r2SCAN + spin-orbit coupling run on triclinic ordered Hf0.25Zr0.75O2 (P-1, #2), p-type carriers finished: thermoelectric power (TEP) at 300 K with doping of 1e+18 per cubic centimetre = 685 uV/K, thermoelectric power (TEP) at 300 K with doping of 1e+19 per cubic centimetre = 487 uV/K, thermoelectric power (TEP) at 300 K with doping of 1e+20 per cubic centimetre = 292 uV/K, thermoelectric power (TEP) at 300 K with doping of 1e+21 per cubic centimetre = 105 uV/K
HSE run on tetragonal CaCu2O2 (I41/amd, #141) finished: electronic part of the relative permittivity (εel) = 5.09, n = 2.26, optical birefringence = 0.079, reflectivity below the band gap = 0.149, electronic polarizability volume = 8.99 Å³ per formula unit